Computed values

At the PBEsol level, BaSeO3 [P21/m] shows a volume of 17.0 Å³ per atom.